Calculated properties

compound	symmetry	case	method	result
Zr4SnC2Sb	P-6m2, #187	neutral vacancy on the Zr sublattice (V_Zr) (site 2 of 2), supercell size: 32 atoms	DFT-HSE06	electronic DOS in a window of about ±0.4 eV centered on the Fermi energy 0.355 states/eV per atom
molybdenum phosphide	P3m1, #156	substitutional Hf on the Mo site (Hf_Mo), on 1 of 18 sublattice sites	DFT-r2SCAN	electronic DOS in a window of about ±0.4 eV centered on the Fermi energy 0.410 states/eV per atom
Ca2NiZn7	P-4m2, #115	neutral vacancy on the Zn sublattice (V_Zn) (site 1 of 5), supercell size: 30 atoms	OFR2	electronic DOS in a window of about ±0.4 eV centered on the Fermi energy 0.450 states/eV per atom
Ag5Al3	R3m	Ga substituting for Al (site 1 of 3), 1 in 12	AM05	electronic DOS in a window of about ±0.4 eV centered on the Fermi energy 0.281 states/eV per atom
Co4InSe8	F-43m, #216	substitutional Sn on the In site (Sn_In), on 1 of 4 sublattice sites	DFT-HSE06	electronic DOS in a window of about ±0.4 eV centered on the Fermi energy 0.277 states/eV per atom
HfRh2Zn	Fm-3m, #225	substitutional Au on the Rh site (Au_Rh), on 1 of 16 sublattice sites	r²SCAN+SOC	electronic DOS in a window of about ±0.4 eV centered on the Fermi energy 0.391 states/eV per atom
L12 FePd3	-	substitutional Pb on the Pd site (Pb_Pd), on 1 of 24 sublattice sites	DFT-r2SCAN	electronic DOS in a window of about ±0.4 eV centered on the Fermi energy 0.744 states/eV per atom; spin polarization near EF -54.80 %; maximum site-projected spin moment 3.638 Bohr magnetons
Ti3AlN2	P6_3/mmc, #194	neutral vacancy on the Ti sublattice (V_Ti) (6-fold site), supercell size: 48 atoms	DFT-HSE06	electronic DOS in a window of about ±0.4 eV centered on the Fermi energy 0.349 states/eV per atom